formula & case & method & remark & result \\
\hline
(111) surface of silicon with one H atop every top-layer Si atom & etch step (*Si)GeH2Cl + HF(g) + H2O(g) → *SiH + GeH2ClF(g) + H2O(g) (HF breaking the last Ge-Si back bond, with H2O as the proton's relay), lateral cell area of 1.15 nm² & transition-state theory on ωB97M-V//r2SCAN+rVV10 & r2SCAN+rVV10 missed its lab check on barriers & log10 of the rate constant (s⁻¹) from the adsorbed state at 25 °C -22.4; log10 of the rate constant (s⁻¹) from the adsorbed state at 250 °C -8.1; log10 of the rate constant (s⁻¹) from the adsorbed state at 600 °C -0.6 \\
amorphous SiO$_{2}$ with a surface OH concentration of 4.1 per nm² & reaction O-H* + (O)2SiCl2* → (O)3SiCl* + HCl (later ligand exchange; following O-H* + SiCl4 → O-SiCl3* + HCl and then O-H* + O-SiCl3* → (O)2SiCl2* + HCl; the grafted Si is bonded to two O of the surface), 1.45 nm² slab cell & transition-state theory on HSE06-D3(BJ)//r2SCAN+rVV10 & r2SCAN+rVV10 missed its lab check on barriers; a higher saddle may lie on the way; may be largely strain; one patch of a glass that a learned potential made & lg(k/s⁻¹) at 100 °C -14.3; lg(k/s⁻¹) at 200 °C -8.7; lg(k/s⁻¹) at 300 °C -5.1; lg(k/s⁻¹) at 400 °C -2.6 \\
β-Si3N4(0001) with 6.0 NH2 and 6.0 NH per nm² & etch step (*N)2(*NH)Si(CH3) + HF(g) + H2O(g) → (*N)2(*NH)SiF + CH4(g) + H2O(g) (HF replacing CH3, with H2O as the proton's relay), 1.50 nm² cell & transition-state theory on HSE06-D3(BJ)//r2SCAN+rVV10 with a CCSD(T) cluster correction & r2SCAN+rVV10 missed its lab check on barriers & log10 of the rate constant in s⁻¹ for reaction from the adsorbed state at 25 °C -26.5; log10 of the rate constant in s⁻¹ for reaction from the adsorbed state at 250 °C -9.8; log10 of the rate constant in s⁻¹ for reaction from the adsorbed state at 600 °C -0.9 \\
otherwise Cl-terminated Si(001)-(2×1) & reaction C2H4(g) → C2H4* (addition to dangling bonds; one C atom bonds to each site) at the two atoms of one dimer (bare Ge and bare Ge), 2.36 nm² slab cell & transition-state theory on ωB97M-V//r2SCAN+rVV10 with a CCSD(T) cluster correction & r2SCAN+rVV10 missed its lab check on barriers & log10 of the rate constant in s⁻¹ from the adsorbed state at 1000 °C 10.9 \\
biaxially strained H-covered Ge(001)-(2×1), ε = −1.5% & reaction H* + H* → H2(g) (recombinative desorption) at the two atoms of one dimer (Ge-H and Ge-H), 2.48 nm² slab cell & transition-state theory on HSE06-D3(BJ)//r2SCAN+rVV10 with a ωB97M-V cluster correction & r2SCAN+rVV10 missed its lab check on barriers & lg(k/s⁻¹) at 300 °C -8.1; lg(k/s⁻¹) at 400 °C -4.8; lg(k/s⁻¹) at 500 °C -2.4 \\
(10$\bar{1}$0) face of AlN with one F adsorbed on each topmost Al site and one H on each topmost N site & etch step *AlF + *N + HF(g) + H2O(g) → *AlF-F + *N-H + H2O(g) (HF splitting its H-F bond over AlF and N, with H2O as the proton's relay), periodic slab with a lateral area of 0.93 nm² & transition-state theory on r2SCAN+rVV10 & not checked against measurements; the products lie above the transition state & log10 of the rate constant in s⁻¹ for reaction from the adsorbed state at 25 °C -25.5; log10 of the rate constant in s⁻¹ for reaction from the adsorbed state at 250 °C -10.1; log10 of the rate constant in s⁻¹ for reaction from the adsorbed state at 600 °C -1.9 \\
InP(100)-(2×2), ending in P dimers with one H each & etch step *In + *PH + HCl(g) + H2O(g) → *In-Cl + *PH-H + H2O(g) (HCl splitting its H-Cl bond over In and PH, with H2O as the proton's relay), lateral cell area of 1.39 nm² & transition-state theory on rev-vdW-DF2//r2SCAN+rVV10 & not checked against measurements; a lower path may exist & log10 of the rate constant (s⁻¹) from the adsorbed state at 25 °C 1.0; log10 of the rate constant (s⁻¹) from the adsorbed state at 250 °C 5.8; log10 of the rate constant (s⁻¹) from the adsorbed state at 600 °C 8.3 \\
(010)-oriented β-Ga$_{2}$O$_{3}$ with a hydroxylated surface, 5.8 terminal and 5.8 bridge-bonded OH per nm² & reaction O-H* + GaEt3 → O-GaEt2* + C2H6 (first ligand exchange), 1.37 nm² slab cell & transition-state theory on ωB97M-V//r2SCAN+rVV10 & r2SCAN+rVV10 missed its lab check on barriers; a lower path may exist & log10 of the rate constant in s⁻¹ from the adsorbed state at 100 °C 1.8; log10 of the rate constant in s⁻¹ from the adsorbed state at 200 °C 4.1; log10 of the rate constant in s⁻¹ from the adsorbed state at 300 °C 5.5; log10 of the rate constant in s⁻¹ from the adsorbed state at 400 °C 6.6 \\
clean GaN(000-1)-2×2 with Ga adatoms & reaction AlCl3(g) → AlCl2* + Cl* (dissociative adsorption; AlCl2 goes to the N rest atom and Cl to the Ga adatom) at an adatom and the nearest rest atom (bare Ga and bare N), 1.05 nm² cell & transition-state theory on HSE06-D3(BJ)//r2SCAN+rVV10 & r2SCAN+rVV10 missed its lab check on barriers & log10 of the rate constant in s⁻¹ from the adsorbed state at 700 °C 10.2; log10 of the rate constant in s⁻¹ from the adsorbed state at 900 °C 10.7; log10 of the rate constant in s⁻¹ from the adsorbed state at 1100 °C 11.1 \\
otherwise H-covered Al0.25Ga0.75N(0001) & reaction NH2* + H* → NH3(g) (recombinative desorption) at two neighbouring top atoms (Ga-NH2 and Ga-H), H on three top atoms in four, 1.04 nm² cell & transition-state theory on RPBE//r2SCAN+rVV10 & r2SCAN+rVV10 missed its lab check on barriers; one random arrangement of the alloy; the products lie above the transition state; the surface rearranged as it relaxed & lg(k/s⁻¹) at 700 °C 7.0; lg(k/s⁻¹) at 900 °C 8.1; lg(k/s⁻¹) at 1100 °C 9.0 \\
aminated monoclinic HfO2(001), with 3.8 bridging NH2 and 3.8 bridging OH per nm² & reaction N-H* + MoO2Cl2 → N-MoO2Cl* + HCl (first ligand exchange), 1.06 nm² slab cell & transition-state theory on ωB97M-V//r2SCAN+rVV10 & r2SCAN+rVV10 missed its lab check on barriers; a higher saddle may lie on the way; a lower path may exist; the products lie above the transition state & log10 of the rate constant in s⁻¹ from the adsorbed state at 100 °C -7.9; log10 of the rate constant in s⁻¹ from the adsorbed state at 200 °C -3.4; log10 of the rate constant in s⁻¹ from the adsorbed state at 300 °C -0.4; log10 of the rate constant in s⁻¹ from the adsorbed state at 400 °C 1.7 \\